Calculated properties

According to RPBE, F diffusion along the Σ5 (210)[001] symmetric tilt grain boundary in bcc Mo (remark: the same calculation in r2SCAN missed its lab check) has an excess energy of F on a substitutional site over the most favorable F configuration there of 0.00 eV and an E(F_i) − E(most stable F state there) of 0.13 eV.